Simulation summary

Compound & Space group & Method & E$_{f}$ [eV/atom] & expt. \\
\hline
RbCd4P3 & R-3m & r2SCAN+rVV10 & -0.28 & - \\
Sc3PtSi3 & Pnma & r²SCAN & -1.05 & - \\
rock-salt YTe & Fm$\bar{3}$m, No. 225 & r²SCAN & -1.52 & - \\
Na$_{3}$InO$_{3}$ & P$\bar{1}$, No. 2 & r²SCAN & -1.60 & - \\
TbAlSi2 & P-3m1 & r²SCAN & -0.51 & - \\
orthorhombic YVO$_{3}$ & - & r²SCAN & -3.30 & - \\
α-NaFeO$_{2}$ & R$\bar{3}$m, No. 166 & r2SCAN+U & -1.80 & formation enthalpy -698 kJ/mol (trigonal, 298 K) \\
La$_{3}$BiO$_{7}$ & Cmcm, No. 63 & HSE06 & -2.75 & - \\
CrMn$_{4}$Co$_{10}$Ga$_{5}$ & R$\bar{3}$m, No. 166 & r²SCAN & -0.19 & - \\
BaZn$_{2}$Si$_{2}$O$_{7}$ & Cmcm, No. 63 & r²SCAN & -2.68 & - \\
orthorhombic perovskite SmScO$_{3}$ & - & r²SCAN & -3.83 & - \\
Bi$_{2}$OTe$_{2}$ & P4/nmm, No. 129 & rev-vdW-DF2 & -0.51 & - \\
NaTl$_{3}$ & I4/mmm, No. 139 & r²SCAN & -0.10 & - \\
T2-MgAl$_{2}$C$_{2}$ & - & r²SCAN & -0.19 & - \\
BaSi$_{6}$N$_{8}$ & Imm2, No. 44 & r2SCAN+rVV10 & -1.38 & - \\
CaRh$_{2}$Si$_{2}$ & I4/mmm, No. 139 & r²SCAN & -1.04 & - \\
Ba$_{3}$Co$_{2}$O$_{9}$ & R$\bar{3}$c, No. 167 & r²SCAN & -1.80 & - \\
ScPt$_{6}$Sn & Fm$\bar{3}$m, No. 225 & r²SCAN & -0.74 & - \\
BaCuCdF$_{7}$ & P2$_{1}$/c, No. 14 & r2SCAN+U & -2.69 & - \\
Sc$_{2}$SbTe & R$\bar{3}$m, No. 166 & r²SCAN & -1.24 & - \\
BaPbCl$_{2}$F$_{2}$ & P4/nmm, No. 129 & r2SCAN+rVV10 & -2.89 & - \\
RbW$_{2}$O$_{6}$ & R3m, No. 160 & HSE06 & -2.11 & - \\
AgCuHgSnS4 & I-4 & HSE06 & -0.36 & - \\
BaCaSn & Pnma & optB86b-vdW & -0.75 & - \\
Sc$_{4}$BS$_{3}$ & R$\bar{3}$m, No. 166 & r²SCAN & -1.68 & - \\
defect chalcopyrite Hg$_{2}$SnSe$_{4}$ & I$\bar{4}$, No. 82 & HSE06 & -0.35 & - \\
La2CuIn8 & P4/mmm & r²SCAN & -0.44 & - \\
LaSbTe & P4/nmm, No. 129 & LDA & -1.30 & - \\
SbO(AsO$_{4}$) & P2$_{1}$2$_{1}$2$_{1}$, No. 19 & HSEsol & -1.36 & - \\
La$_{3}$AlO$_{6}$ & Cmc2$_{1}$, No. 36 & r2SCAN+rVV10 & -3.67 & - \\
Ag$_{2}$AlBS$_{4}$ & I$\bar{4}$, No. 82 & r2SCAN+rVV10 & -0.61 & - \\
NbTe2 & P63mc & r2SCAN+D4 & -0.55 & - \\